r2SCAN predicts that a N interstitial defect paired with an O interstitial defect in 4H-SiC [No. 186] (in its lowest form at each charge) (remark: not checked against measurements) has a defect relaxation volume in charge state +2 at EF = E_VBM of 17.6 Å3, a relaxation volume in charge state +2 with the Fermi level at the conduction band minimum of 18.3 Å3, a ∂E^f/∂ε_biax, (001) plane, tensile ε > 0, q = +2, EF = VBM of -310 meV/%, a strain sensitivity of the defect formation energy under [100] uniaxial tensile stress, signed minimum over orientations (q = +2, Fermi level at VBM) of -164 meV/% and a max. dE_f/dε over orientations (uniaxial stress ∥ [100], tensile ε > 0, q = +2, EF = E_VBM) of -43 meV/%.

r²SCAN+rVV10//rev-vdW-DF2 gives the reaction CN* → C* + N* on Ru/Si-terminated CsCl-type RuSi(110) (remark: not checked against measurements) a reaction energy at infinite separation of the adsorbed species of 0.19 eV.

HSE06 predicts that Sb replacing Ga in InGaZnO4 [No. 10] (Ga and Zn ordered in rows, charge +1, spin 1/2, about Cs symmetry, nucleus: Sb with 5 O at 1.94 to 2.15 Å, part of the defect and with the most spin) (remark: this charge is never the stable one; the isotropic part lacks core polarization) has an antimony-121 hyperfine interaction tensor eigenvalue of least magnitude of 10708 MHz, an antimony-121 hyperfine interaction tensor eigenvalue of second-largest magnitude of 10741 MHz and an antimony-121 hyperfine interaction principal value of greatest magnitude of 10967 MHz.

RPBE//rev-vdW-DF2 gives the reaction of adsorbed Ta(CH3CH(CH2)CH3)Cl4 with adsorbed H to give adsorbed TaCl4 and CH3CH(CH3)CH3 on Al-terminated Al3Ta(110) (remark: a lower minimum lies just before the saddle) an Ea relative to separately adsorbed reactants of 0.35 eV.

transition-state theory on optB88-vdW//r²SCAN+rVV10 gives MoF6 adsorbed on a full inhibitor layer of aniline (bound by aniline → C6H6N* + ½ H2; 4.5 per nm²), less one molecule per cell, on TiN(100) (clean surface) (1.78 nm² cell) (remark: not checked against measurements; it binds more strongly between the inhibitors; the adsorbed precursor is ionized, so this holds only at about one per cell; with estimated vibrations) a kB T² d ln k_des/dT for molecular desorption at 400 °C of 1.21 eV, a log10 k_des (k_des in s⁻¹) for desorption of the intact molecule at 250 °C of 3.6, a log10 k_des (k_des in s⁻¹) for desorption of the intact molecule at 400 °C of 6.2 and a log10 k_des (k_des in s⁻¹) for desorption of the intact molecule at 550 °C of 7.9.

harmonic transition-state theory on optB88-vdW//rev-vdW-DF2 gives the elementary step cyclo[C(C(CH2)2)CHCHC(CH3)CHCH]* -> cyclo[C(C(CH2)2)CCHC(CH3)CHCH]* + H* on the Ru(10-15) surface (remark: the same calculation in rev-vdW-DF2 missed its lab check on barriers) a log10 of the forward rate constant in s⁻¹ at 200 °C of 5.8, a log10 of the forward rate constant in s⁻¹ at 300 °C of 7.0, a log10 of the forward rate constant in s⁻¹ at 400 °C of 7.8 and a log10 of the reverse rate constant in s⁻¹ at 300 °C, per site at unit coverages of 6.0.

B2GP-PLYP-D3(BJ)//ωB97X-D3(BJ) gives the reaction SiCl(NCO)(g) + e⁻ → Si(NCO)⁻(g) + Cl(g) (remark: not checked against measurements) a 0 K thermochemical threshold energy of 3.17 eV.

scalar-relativistic ωB97M-V predicts that a single gas-phase pair of neutral Br and Kr atoms (lowest electronic state found, relative to the separate atoms) (remark: not checked against measurements) has an interaction potential at an internuclear distance of 0.3 Å of 8097.5 eV, an interaction potential at an internuclear distance of 0.35 Å of 5474.1 eV, an interaction potential at an internuclear distance of 0.4 Å of 3808.8 eV, an interaction potential at an internuclear distance of 0.45 Å of 2721.1 eV, an interaction potential at an internuclear distance of 0.5 Å of 2015.2 eV and an interaction potential at an internuclear distance of 0.6 Å of 1124.0 eV.

ωB97M-V/SMD//B3LYP-D4 gives the first intermediate in the aqueous cleavage of the Si-N bond of SiF3-NHSiH3 (a cluster model of silicon nitride) by HF with HCl (3 further explicit waters, etchant at 1 mol/L, its parts already together, associative path; at this point: adduct) a Wiberg bond index of the Si–N bond to the leaving group of 0.72, a q_IAO(central Si) of 2.01 e and an IAO partial charge of the leaving nitrogen atom of -1.17 e.

B2GP-PLYP-D3(BJ)//ωB97X-D3(BJ) gives gaseous MgCl (name: magnesium monochloride) (remark: not checked against measurements) a vertical ionization energy of 7.82 eV, an adiabatic ionisation potential (AIP) of 7.76 eV, an electron affinity at the fixed neutral geometry of 1.36 eV, an adiabatic electron affinity EA_ad of 1.48 eV and a VDE of the anion of 1.58 eV.

LDA gives tetragonal (P42/nmc) HfO2 with La on 6.25% of the cation sites and compensating vacancies on 1.56% of the O sites (clamped to the polar phase's (001) plane at -3% biaxial strain, in its own lowest orientation, one quasi-random Hf30La2O63 cell) (remark: not checked against measurements; the tetragonal cell is distorted, and is tetragonal only on average) an ε∞ (mean) of 5.20.

r²SCAN+rVV10 gives the reaction O-H* + HfCl4 → O-HfCl3* + HCl at a full inhibitor layer of butylphosphonic acid (bound by BuPO3H2 + OH* → PC4H10O3* + H2O; 3.3 per nm²), less one molecule per cell, on amorphous HfO2 with 6.7 OH/nm² (1.19 nm² cell) (remark: an unconfirmed saddle; one patch of a glass that a learned potential made) a qB(reacting O, TS) from Bader charge analysis of -1.30 e, a qB(reacting H, TS) from Bader charge analysis of 0.37 e, a qB(reacting Hf, TS) from Bader charge analysis of 2.64 e and a qB(reacting Cl, TS) from Bader charge analysis of -0.38 e.

r²SCAN with semicore states predicts that an O atom (bonded to 1 In and 3 Zn at 1.98 to 2.18 Å) in amorphous indium gallium zinc oxide with an atomic ratio of In:Ga:Zn = 4:2:3 (defect-free, quenched sample 1) (remark: such values missed their lab check; a learned potential made the glass) has a ¹⁷O quadrupolar coupling constant C_Q of -3.42 MHz.

HSE06 ΔSCF predicts that an N atom (bonded to 3 Si at 1.71 to 1.79 Å; 3.1 Å from the defect's centre; 3.9 Å into the amorphous Si3N4 from the interface) at an N vacancy (charge +1; 5.8 Å into the amorphous Si3N4 from the interface) in a stack of SiO2 over Si3N4 (remark: atoms' shifts narrowly missed their lab check; one small model of the interface; atoms move off their sites; not converged with the cell's size) has a N 1s chemical shift from the average binding energy in the bulk-like region of the amorphous Si3N4 in the absence of the defect of -0.10 eV.

PBEsol on HSE06 geometries gives a Cd interstitial defect in Si (charge +1, spin 1/2, about Td symmetry, nucleus: Si with 4 Si at 2.35 to 2.36 Å, 4.55 Å from the atom with the most spin, mean of 12 alike) (remark: this charge is never the stable one; probably depends on the cell's size) a N↑ − N↓ in the atom's Voronoi cell of 0.010 electrons.

harmonic transition-state theory on optB88-vdW//rev-vdW-DF2 gives the reaction Al(CH3CH(CH2)CH3)2(Me-amd)* → Al(CH3CH(CH2)CH3)2* + Me-amd* on Al/Co-terminated CoAl(110) (Me-amd: N,N'-dimethylacetamidinate) (remark: the same calculation in rev-vdW-DF2 missed its lab check on barriers) a log10 of the reverse rate constant in s⁻¹ at 300 °C, per site at unit coverages of 7.8 and a log10 of the reactive sticking coefficient at 300 °C of 0.0.

scalar-relativistic r²SCAN predicts that a single gas-phase pair of neutral H and Cs atoms (lowest electronic state found) has an energy of the highest occupied orbital at an internuclear distance of 2 Å of -3.16 eV.

r²SCAN+rVV10 predicts that Hf0.5Zr0.5O2 in the monoclinic P21/c phase with cation-site fractions of 12.5% La and 6.25% Ce and a compensating O-site vacancy fraction of 3.12% (stress-free, one quasi-random Hf13Zr13La4Ce2O62 cell) has a Bader charge of La (average) of 2.15 e, a Bader charge of Hf (average) of 2.70 e, a Bader charge of Zr (average) of 2.68 e, a Bader charge of Ce (average) of 2.39 e and a Bader charge of O (average) of -1.34 e.

rev-vdW-DF2 gives CH3CCH(ads) → CH2CCH(ads) + H(ads) on Si-terminated NiSi2(111) (remark: not checked against measurements) a reaction energy at infinite separation of the adsorbed species of 0.34 eV.

HSE06 predicts that Cu replacing Y in cubic Y2O3 (in its lowest form at each charge) (remark: not checked against measurements) has a minimum principal component of the elastic dipole tensor, charge state -2, Fermi level at the valence band maximum (positive for expansion) of 2.5 eV, a second-largest principal value of the elastic dipole tensor Pij at q = -2 with the Fermi level at the valence band edge (positive sign for expansion) of 5.4 eV and a maximum eigenvalue of the elastic dipole tensor Pij for q = -2 and EF = E_VBM (positive = expansive) of 8.3 eV.

HSE06 ΔSCF on r²SCAN geometries gives an In atom (neighbours O at 2.13, 2.16, 2.19, 2.22 and 2.24 Å; H at 1.94 Å; nearest metal In at 3.18 Å; 1.94 Å from the defect) at an O vacancy holding two H (charge 0; as two H on metals; the missing O was bonded to 3 In and 1 Zn; nearest metals In at 2.1 Å, In at 2.2 Å, Zn at 2.3 Å, In at 3.1 Å and In at 3.2 Å) in amorphous In-Ga-Zn oxide (In:Ga:Zn = 10:1:1) (remark: not checked against measurements; a learned potential made the glass) an In 3d BE shift vs. mean In BE of the defect-free film of -0.23 eV.

r2SCAN gives Mg on Y's site in YAG (Y3Al5O12) [Ia-3d] a Bader charge on Mg for defect charge state q = +1 of 1.78 e and a Bader charge on Mg for defect charge state q = -1 of 1.78 e.

HSE06-D3(BJ)//r²SCAN+rVV10 with a ωB97M-V cluster correction predicts that the reaction H* + H* → H2(g) (recombinative desorption) at the two atoms of one dimer (Ge-H and Sn-H) on (2×1) phase of H-covered Ge(001) (2.56 nm² cell) (remark: r2SCAN+rVV10 missed its lab check on barriers; a higher saddle may lie on the way; the surface rearranged as it relaxed) has a forward activation energy of 2.08 eV and an activation energy of the reverse reaction starting from the adsorbed products of 1.01 eV.

RPBE on rescaled PBEsol geometries predicts that the [001]-oriented step edge on the (110) face of WSi2 (C11b structure, unreconstructed, one layer high, from the vicinal (210) surface with terraces 6.8 Å wide) (remark: the same calculation in r2SCAN+rVV10 missed its lab check) has a step energy per repeat unit along the edge of 897 meV and a step energy per unit length of 113.6 meV/Å.

RPBE-D3//r²SCAN+rVV10 predicts that adsorbed F2 on an unsupported MoS2 monolayer (coverage 0.72 per nm², reacted: split into 2 × F (on S), 1 F-F bond opened) (remark: not checked against measurements; other products may be lower) has an energy change on reactive adsorption of the gas-phase molecule (negative if exothermic) of -1.48 eV.

r2SCAN predicts that Co on N's site in Mo2N [I41/amd] has a Bader charge on Co of -0.81 e, a μ(Co) of 0.0 μ_B, a relaxation volume of 9.9 Å3, a closest Co-Mo contact of 2.16 Å and a closest Co-N contact of 2.80 Å.

r²SCAN+rVV10 gives an isolated Co adatom on Ta(110) with 25% Al in the top layer (remark: the added element's arrangement is assumed) a nearest-neighbour distance to Al at the preferred adsorption site of 2.37 Å, a vertical distance above the outermost atom of the clean surface, at the minimum-energy site of 1.31 Å, a q_Bader at the most stable adsorption site of -1.06 e and a Hirshfeld spin moment (absolute value) of the adsorbed atom at its global-minimum adsorption site of 1.55 μ_B.

ωB97X-D3(BJ) predicts that the gas-phase reaction Hf(CH3O)3Cp + HOSiH2OSiH2OH → Hf(OSiH2OSiH2OH)(CH3O)2Cp + CH3OH (second reactant: a molecular model of a pair of neighbouring silanols; surface modeled: silica) has a bond length r(Hf–O) (reactant 1, reacting bond) of 1.94 Å, a Mayer bond order of the reacting Hf-O bond in the first reactant of 1.02, a Hirshfeld stockholder charge of the first reactant's hafnium atom of 0.73 e, a separation between the H and O atoms of the second reactant's reacting bond of 0.97 Å and a Mayer bond index for the H-O bond that reacts in the second reactant of 0.93.

HSE06 on r²SCAN+rVV10 geometries gives vacancy-compensated Zn-doped wurtzite GaN (Zn on 6.25% of cation sites, vacancies on 2.08% of N sites) (stress-free, one quasi-random Ga45Zn3N47 cell, uniform polarization reversal through the layered hexagonal structure) a calculated electronic band gap (at the transition state) of 1.62 eV.

PBEsol gives polar orthorhombic (Pca21) Hf0.5Zr0.5O2 with Ti on 6.25% of the cation sites (clamped to the polar phase's (001) plane at 0% biaxial strain, in its own lowest orientation, one quasi-random Hf15Zr15Ti2O64 cell) (remark: not checked against measurements) a ΔE relative to the polar Pca2_1 film of 0.0 meV per formula unit.

r²SCAN+rVV10 predicts that a short-circuited Pd(001)/BaTiO3(001)/Pd(001) capacitor with a tetragonal P4mm film (17 cation planes thick, ending in BaO, fcc Pd strained to fit the film, abrupt single-domain model, planes counted from the interface that the polarization points away from) (remark: not checked against measurements) has an out-of-plane polar cation–anion displacement in cation layer 13 of 0.11 Å, an out-of-plane polar cation–anion displacement in cation layer 14 of 0.13 Å, an out-of-plane polar cation–anion displacement in cation layer 15 of 0.11 Å, an out-of-plane polar cation–anion displacement in cation layer 16 of 0.13 Å and an out-of-plane polar cation–anion displacement in cation layer 17 of 0.11 Å.

r²SCAN+rVV10 gives w-Zn0.67Mg0.33O containing uncompensated V_O at 6.25% of the O sites (stress-free, one quasi-random Zn32Mg16O45 cell, single domain) a frozen-ion piezoelectric constant e33 of -0.48 C m⁻², an internal-strain part of the piezoelectric stress constant e33 of 1.85 C m⁻² and a clamped-ion C33 of 287 GPa.